Calculations on a substitutional Se impurity paired with a single vacancy (Se_Si–V_Si) in c-silicon (charge +1, spin 1/2, about Cs symmetry, nucleus: Si with 4 Si at 2.35 to 2.36 Å, 5.89 Å from the atom with the most spin) with HSE06 hybrid DFT yield an atomic spin population (Voronoi partitioning) of 0.015 electrons, a spin-up minus spin-down s occupation in the atom's PAW sphere of 0.001 electrons and a local p-channel spin population (PAW-sphere projection) of 0.005 electrons. With RPBE//r2SCAN+rVV10, we obtain for the reaction H2S(g) → S(surface) + H2(g) on S-covered Ru(0001) at a coverage of 15.9 S atoms/nm², starting from the clean surface (0.76 nm^2 surface supercell) (remark: r2SCAN+rVV10 missed its lab check; a rebuilt layer, which a real surface needn't reach) a coverage-averaged reaction energy, 0 → this coverage of -0.63 eV. Calculations on an O atom (bonded to 2 In and 2 Ga at 1.88 to 2.38 Å) in InGaZnO4 with an amorphous structure (defect-free, melt-quenched sample 6) with LAK on r2SCAN geometries (remark: such values missed their lab check; a learned potential made the glass) yield a nuclear quadrupole coupling constant C_Q of ¹⁷O of -3.14 MHz. With RPBE, we obtain for WSi2 (tungsten disilicide) (I4/mmm) (C11b phase, tensile loading in the [100] direction at a fixed hydrostatic pressure of −2 GPa, remaining stresses relaxed, stress and strain measured from the hydrostatically loaded crystal) (remark: past the first instability in r2SCAN) a tensile stress (true) at 13.8% extension of 32.5 GPa, a tensile stress (true) at 15% extension of 32.5 GPa, a tensile stress (true) at 16.2% extension of 31.8 GPa and a tensile stress (true) at 17.5% extension of 29.4 GPa. Calculations on the mean line of the regular Hf atoms 3 to 5.5 Å from the metal in the monoclinic HfO2(010) in a stack of monoclinic HfO2(010) sandwiched between W(110) electrodes with 5.6 additional O atoms/nm² with LAK ΔSCF on r2SCAN geometries (remark: one small model of the interface; the oxide's binding energies are probably too high) yield a ΔE_B(Hf 4f) relative to HfF4 vapor (solid referred to the Fermi level, vapor to the vacuum level) of -8.29 eV. Calculations on the reaction Ni(CH3N(CH3)CHCH(CH3)O)* → Ni* + CH3N(CH3)CHCH(CH3)O* on Si-terminated NiSi2(111) with harmonic transition-state theory on rev-vdW-DF2 (remark: this method missed its lab check on barriers) yield a base-10 logarithm of the forward reaction rate constant in s⁻¹ at 200 °C of 7.7, a base-10 logarithm of the forward reaction rate constant in s⁻¹ at 300 °C of 8.9, a base-10 logarithm of the forward reaction rate constant in s⁻¹ at 400 °C of 9.7 and a log10 of the reverse rate coefficient in s⁻¹ per surface site at 300 °C, for unit coverages of the reacting species of 10.2. Calculations on H2 adsorbed on methylated amorphous SiO2 (a model of SiOCH), with 2.8 Si-CH3 and 1.4 OH per nm², carrying the product of O-H* + Ru(EtCp)2 → O-Ru(EtCp)* + EtCpH (simulation cell cross-section 1.45 nm²) with r2SCAN+rVV10 (remark: not checked against measurements; one patch of a glass that a learned potential made; the precursor's own reaction is doubtful; the slab may have a lower form) yield an adsorption energy for molecular (undissociated) adsorption, negative if favourable of -0.53 eV. With transition-state theory on optB88-vdW//r2SCAN+rVV10, we obtain for the reaction MoOCl4 → MoCl4* + O* at a full inhibitor layer of aniline (bound by aniline → C6H6N* + ½ H2; 2.6 per nm²) on bare Mo(110) (1.54 nm² cell, gas at 10 Pa) (remark: not checked against measurements; each molecule is taken to wait as the bound ion; from a constrained structure, not a true saddle; with estimated vibrations) a log10 of the reverse rate constant in s⁻¹ at 400 °C of 3.2. With harmonic transition-state theory on rev-vdW-DF2, we obtain for the reaction NHNH* → NHN* + H* on Cu(111) (remark: this method missed its lab check on barriers) a base-10 logarithm of the forward reaction rate constant in s⁻¹ at 200 °C of 2.4, a base-10 logarithm of the forward reaction rate constant in s⁻¹ at 300 °C of 4.3, a base-10 logarithm of the forward reaction rate constant in s⁻¹ at 400 °C of 5.6, a log10 of the reverse rate coefficient in s⁻¹ per surface site at 300 °C, for unit coverages of the reacting species of 5.8 and a common logarithm of the reaction probability per molecule striking the surface from the gas at 300 °C of -4.5. With one-shot HSE06 on r2SCAN+rVV10 orbitals and geometries, we obtain for a T-phase (P42/nmc) Hf0.5Zr0.5O2 (101) film with 10 layers of metal ions and vacuum on both sides (indices in the a, b, c = 3.6, 3.6, 5.2 Å setting, Hf/Zr alternating plane by plane, adsorbate-free) (remark: this method missed its lab check; the k-mesh can miss a band edge) an IP (bulk VBM, average of both sides) of 8.30 eV. Calculations on the gas-phase reaction B(NHtBu)3 → B(NH2)(NHtBu)2 + Me2C=CH2 with ωB97M-V//PBE0-D3(BJ) (remark: not checked against measurements) yield a molar enthalpy of reaction, Δ_rH_m, at 298 K of 57.6 kJ/mol, a reaction free energy at 298 K and 1 bar of -5 kJ/mol, a reaction free energy at 500 K and 1 bar of -49 kJ/mol and a reaction free energy at 700 K and 1 bar of -93 kJ/mol. Calculations on AlH2I adsorbed on Al/Co-terminated CoAl(110) with detailed balance with unit sticking on r2SCAN+rVV10//rev-vdW-DF2 (remark: the same calculation in rev-vdW-DF2 missed its lab check on binding energies; some starts fell apart, so it may be short-lived; the slab's lower magnetic state isn't used) yield a log₁₀ of the desorption rate coefficient in s⁻¹ at 200 °C of -27.1, a log₁₀ of the desorption rate coefficient in s⁻¹ at 300 °C of -19.6 and a log₁₀ of the desorption rate coefficient in s⁻¹ at 400 °C of -14.3. With r2SCAN+rVV10, we obtain for a slab model of the monoclinic HfO2 (001) surface (P21/c, free-standing, 6 cation layers) (2×1 cell, bare, doped with 1 Si for Hf per 53 Å² cell, dopants in the middle layers) (remark: not checked against measurements; the k-mesh can miss a band edge) an ionisation energy on the higher-vacuum-level side of 7.42 eV, an ionization energy (IE) on the side with the lower vacuum energy of 7.30 eV, an electron affinity χ on the side with the higher vacuum level of 3.34 eV, an electron affinity (EA) on the lower-vacuum-level side of 3.21 eV and a calculated VBM–CBM gap (counting any surface states) of 4.08 eV. Calculations on off-center Cl on Si's site in ZrSi (zirconium monosilicide) (Cmcm) with PBEsol + defect scattering theory (remark: not checked against measurements) yield a Δρ_0,avg/c in the dilute limit of 27.4 μΩ cm per at.%. Calculations on the reaction O-H* + Hf(NMe2)4 → O-Hf(NMe2)3* + HNMe2 (Hf(NMe2)4 = tetrakis(dimethylamido)hafnium) at a full inhibitor layer of chlorotrimethylsilane (bound by SiMe3Cl + H* → SiC3H9* + HCl; 2.5 per nm²) on amorphous HfO2 with 6.7 OH per nm² (1.19 nm² cell) with ωB97M-V//r2SCAN+rVV10 (remark: not checked against measurements; a surface atom is drawn up, over an unknown barrier; from a constrained structure, not a true saddle; one patch of a glass that a learned potential made; the true top may be higher) yield an E_TS relative to the separated reactants of 0.59 eV, an activation barrier relative to the adsorbed state of 1.65 eV and an increase in TS energy caused by the inhibitor, relative to the uninhibited surface, each at its best site of 2.72 eV. With DFT (PBEsol), we obtain for tetragonal (P42/nmc) ZrO2 with Y on 6.25% of the cation sites and compensating vacancies on 1.56% of the O sites (clamped to the polar phase's (111) plane at -2% biaxial strain, in its own lowest orientation, one quasi-random Zr30Y2O63 cell) (remark: the same calculation in r2SCAN+rVV10 missed its lab check) a film energy relative to the polar orthorhombic phase (Pca2_1) film of -17.8 meV per formula unit. With RPBE//rev-vdW-DF2, we obtain for SiF2CH3* dissociation to SiFCH3* + F* on Si-terminated PtSi(011) (cell axes ordered b < a < c) an activation energy from the adsorbed reactant of 0.90 eV. With B2GP-PLYP-D3(BJ)//ωB97X-D3(BJ), we obtain for the reaction GaCl2(g) + e⁻ → GaCl⁺(g) + Cl⁻(g) + e⁻ (remark: not checked against measurements) a thermodynamic threshold (T = 0 K) of 8.34 eV. Calculations on a Si atom (bonded to 2 O at 1.59 to 1.63 Å and 2 N at 1.72 to 1.78 Å; 2.5 Å from the defect's centre; 1.5 Å into the amorphous Si4O5N2 from the interface) at a Si dangling bond (backed by two N and one O) (charge +1; 1.4 Å into the amorphous Si4O5N2 from the interface) in a stack of Si4O5N2 on Si(001) with HSE06 ΔSCF (remark: atoms' shifts narrowly missed their lab check; one small model of the interface; the frozen core made Si's shifts 12% too large in test molecules) yield a ΔE_B(Si 2p) relative to the same atom in the defect-free system of 1.18 eV. Calculations on Hf(OH)6²⁻ (aq) (singlet octahedral complex) with ωB97M-V/SMD//B3LYP-D4 with 12 explicit outer waters (remark: a structure keeps a stray imaginary mode) yield an avg. total IAO charge on outer H₂O of -0.82 e. With HSE06 hybrid DFT, we obtain for Cl_i in a-In-Ga-O (In:Ga = 1:1) (relative to ½Cl2 with E_F at the conduction band minimum, for a site whose q = -1 configuration is chloride, Cl bridging Ga at 2.24 Å and In at 2.49 Å) (remark: a learned potential made the glass; not checked against measurements; one site in one model) an energy of formation for charge state -1 of -0.33 eV. Calculations on B on Ga's site next to F on N's site in wurtzite GaN (P63mc) (charge +2, Cs symmetry, local vibrational mode: the 5th highest of 9, mostly of atoms other than the defect's B and F, in a phonon gap) with r2SCAN meta-GGA yield a fraction of the mode's kinetic energy on an N atom 1.53 Å from the defect's B (larger fraction of 2 such atoms) of 0.52, a kinetic energy distribution (KED) fraction for the more weakly contributing of 2 N atoms located 1.53 Å from the defect B of 0.18 and a mode kinetic energy fraction on N at 1.52 Å from the defect's B of 0.12. Calculations on solid Sn(StBu)4 (molecular crystal, space group P-421c, 2 formula units per primitive cell) with rev-vdW-DF2 yield a ρ of 1.407 g/cm3, a lattice constant a of 11.058 Å, a lattice constant c of 9.175 Å and a lowest optical phonon frequency ω_opt(Γ) of 29 cm^-1. With r2SCAN meta-GGA, we obtain for a Zn atom (bonded to 4 O; 3.39 Å from the defect) at an O vacancy (charge 0; the missing O was bonded to 2 Ga and 1 Zn; nearest metals Ga at 1.6 Å, Ga at 1.6 Å, Zn at 2.9 Å, Zn at 3.4 Å and Zn at 3.4 Å) in Ga-Zn-O in the amorphous phase (Ga:Zn at. ratio 1:2) (remark: such values missed their lab check; a learned potential made the glass; includes a lasting rearrangement of the glass) a C_Q(⁶⁷Zn) of 17.1 MHz and a quadrupolar asymmetry of 0.55.